DFT results

- Zr₄CrFe₃ (space group P4/mmm): PET-OMat-S (machine-learned potential) lowest optical phonon frequency at Γ (imaginary shown as negative) 59.57 1/cm
- K2SrCd2Te4 (space group C2/m), -1.6% biaxial strain in the (010) plane: r2SCAN meta-GGA m_e* 0.25 mₑ
- W₂MoS₄Te₂ (space group Cm), uniaxial strain ∥ [010]: -2%: r2SCAN+D3(BJ) cell length a 17.07 Å, unit-cell edge length b 3.223 Å, unit-cell parameter c 6.834 Å, theoretical density 7.761 g/cm3, average nearest-neighbor distance ⟨d_NN⟩ 2.470 Å, minimum first-shell distance around Te 2.699 Å
- MoMnAs (space group F4̄3m): TASK theoretical energy band gap 0.00 eV
- Ba₂Al₂O₅ (space group P4/mmm): r2SCAN meta-GGA C33 263.9 GPa, C44 87.06 GPa, ν (Hill average) 0.263
- Na2CO3 (space group P21/m): DFT (PBEsol) (remark: doubtful) harmonic mean of the directional hole effective masses 5.122 mₑ
- CoAg₂Cu (space group P4/mmm): rSCAN (remark: doubtful: it includes the strain energy of another functional's geometry) formation energy from the elements 0.28 eV/atom
- Sr2ZnPBi (space group Cmc21), at 2 GPa: SOGGA11 theoretical energy band gap 0.00 eV
- SrCuSe2 (space group Cmcm): MACE-MPA-0 (machine-learned potential) lowest optical phonon frequency at Γ (imaginary shown as negative) 25.53 1/cm
- VS₂ (space group R3̄m): PBEsol+DMFT maximum PM-phase persistent d-shell moment 0.346 μB, largest equal-time local magnetic moment of any d shell 1.821 μB, quasiparticle mass enhancement 1.359
- Ni₇Co (space group R3̄m), cell parameters taken from Fe₇Co: HSE06 hybrid DFT magnetization M 1.01 μB/atom
- Mn₂Zr₂CSn₂ (space group I4/mmm): SevenNet-l3i5 (machine-learned potential) lowest optical phonon frequency at Γ (imaginary shown as negative) 71.40 1/cm
- Rb₃CoH₆ (space group Fm3̄m): DFT-LDA theoretical energy band gap 1.91 eV
- Cr7Ga3 (space group C2/m): DFT (PBEsol) (remark: doubtful) minimum first-shell distance around Cr 2.380 Å, longest center-to-vertex distance in the Cr coordination polyhedron 3.162 Å
- GdAgOSe (space group P4/nmm): DFT (PBEsol) harmonic mean of the directional hole effective masses 0.380 mₑ, modulus of rigidity (Hill average) 39.45 GPa, VRH Young's modulus 102.2 GPa, C11 158.9 GPa, C12 68.31 GPa, C13 55.09 GPa
- LiKSO4 (space group I-4): HSE06 hybrid DFT theoretical energy band gap 7.15 eV
- RhTeBr (space group P3m1): r2SCAN+rVV10 C33 27.71 GPa, C44 8.64 GPa, ν (Hill average) 0.289
- Pb₃CdS₃Se (space group R3m): DFT (PBEsol) mean atomic volume 24.7 Å³ per atom
- TaCo₆Cu (space group P4/mmm): DFT (PBEsol) theoretical energy band gap 0.00 eV
- C6H5IN2 (space group P-1): r2SCAN+D3(BJ) formation energy from the elements -0.03 eV/atom
- ZrTi₂Pd₅ (space group I4/mmm): optPBE-vdW DOS within ~0.4 eV of E_F 0.749 states/eV per atom
- Li₂CdGeS₃Se (space group Cm): r2SCAN meta-GGA Debye temperature from elastic wave velocities 274.1 K
- Hf₂VWNi₂Si₆ (space group Cm): r2SCAN meta-GGA mean atomic volume 14.5 Å³ per atom
- Zr₄NO (space group Cmmm): r2SCAN meta-GGA DOS within ~0.4 eV of E_F 0.451 states/eV per atom, ΔE relative to the I41md configuration -4.883 meV per atom
- TiVNb₂S₈ (space group P3̄m1): r2SCAN meta-GGA theoretical energy band gap 0.00 eV
- Co₃FePdNi₃ (space group P4mm): HSE06 hybrid DFT mean atomic volume 12.0 Å³ per atom
- Pd₅CuIn₄ (space group P4/mmm): PET-OMat-S (machine-learned potential) mean atomic volume 17.1 Å³ per atom
- Y₃MoO₆ (space group R3̄), (101̄0)-plane biaxial strain: +2%: r2SCAN meta-GGA (remark: doubtful: a missing or small moment may come from starting with too little spin, or none) mean atomic volume 13.4 Å³ per atom
- ordered Cu₂SnSe₀.₅S₀.₅Te₂ (space group Cm), cell parameters taken from Cu₄Ge₂SeSTe₄: HSE06 hybrid DFT theoretical energy band gap 0.00 eV
- H₄MnSb₃NS₆ (space group R3), cell parameters taken from H₄MnAs₃NS₆: r2SCAN meta-GGA largest on-site spin moment 4.423 μB
- NiPd₃InBi (space group P3m1): r2SCAN meta-GGA DOS within ~0.2 eV of E_F 0.571 states/eV per atom
- C₈H₈O₂Te₂ (space group P1̄), at 6 gigapascals: r2SCAN+D3(BJ) DOS within ~0.4 eV of E_F 0.080 states/eV per atom